DFT results

MoSiC2 [P-4m2] | MACE-MPA-0 (machine-learned potential) | heat of formation 0.2 eV per atom
HfTiAl₃C₄ [P6̄m2] | PET-OMat-S (machine-learned potential) | heat of formation -0.5 eV per atom
GaY2BN4 [Pmm2] | rev-vdW-DF2 | heat of formation -0.7 eV per atom
ordered W₀.₅Mo₀.₅S₂ [P6̄m2] | PBEsol+D3(BJ) | heat of formation -1.1 eV per atom
ErPt2Si2 [I4/mmm] | PBEsol | heat of formation -1.0 eV per atom
Sr₂InTaO₆ [C2/m] | PBEsol | heat of formation -2.8 eV per atom
Y₃Sc₂AlN₆ [P3m1] | PET-OMat-S (machine-learned potential) | heat of formation -1.6 eV per atom
In4Ga2P3Sb3 [P3m1] | PBEsol | heat of formation -0.1 eV per atom
Sc₂AlN₃ [P3̄m1] | LDA (remark: doubtful: it includes the strain energy of another functional's geometry) | heat of formation -2.3 eV per atom
NaLi₂Te₃ [P6̄2m] | PBEsol | heat of formation -0.7 eV per atom
Na₂Li₂SSe [R3m] | SevenNet-0 (machine-learned potential) | heat of formation -1.1 eV per atom
IrNi₃GeSi₃ [Pm] | LDA (remark: doubtful: it includes the strain energy of another functional's geometry) | heat of formation -0.6 eV per atom
Co9Pd5 [P3m1] | PBEsol | heat of formation 0.1 eV per atom
Mo₂Re₂ZnAl [Cm] | PBE (remark: doubtful: it includes the strain energy of another functional's geometry) | heat of formation 0.0 eV per atom
Sc4Ir7Co [C2/m] | r²SCAN (remark: doubtful: it includes the strain energy of another functional's geometry) | heat of formation -0.8 eV per atom
ordered Sn₀.₃₇₅Si₀.₆₂₅ [P3m1] | PBEsol | heat of formation 0.1 eV per atom